| compound | symmetry | system | theory | remark | result |
|---|---|---|---|---|---|
| zinc blende BP | F-43m, cubic | Ta in an interstitial position, 1E20 defects/cc, defect charge +1, free-carrier scattering off | PBEsol (partly with r2SCAN force constants) + T-matrix and Boltzmann transport | the same calculation in r2SCAN missed its lab check on dopants that give free carriers; from a small supercell, whose images affect the defect strongly | κph at T = 200 K 105 W/m·K; κph at T = 400 K 62.0 W/m·K; κph at T = 600 K 49.0 W/m·K |
| h-BN | P63/mmc | C on N's site next to a vacancy of B, at the measured lattice, charge -1, spin 1/2, about C1 symmetry, nucleus: N with 3 B at 1.44 to 1.47 Å, 2.79 Å from the atom with the most spin | HSE06 hybrid DFT | a lower, rearranged state exists | p-orbital spin population in the atom's PAW sphere 0.020 electrons |
| a-GaZnO (Ga:Zn = 1:1) | - | O atom (neighbours Ga at 1.81 Å (which has 5 O), Ga at 1.84 Å (4 O), Zn at 2.06 Å (4 O)), pristine structure from quench run 3 | LAK ΔSCF on r2SCAN geometries | not checked against measurements; a learned potential made the glass | O 1s XPS binding energy shift vs. the mean over O atoms in the defect-free film -0.49 eV |
| gas-phase protolysis TiHCpCl2 + H2 → TiH2CpCl + HCl | - | - | CCSD(T)//ωB97X-D3(BJ) | the same calculation in ωB97M-V missed its lab check on transition metals' reaction enthalpies | ΔH of reaction at 298 K 184.6 kJ/mol |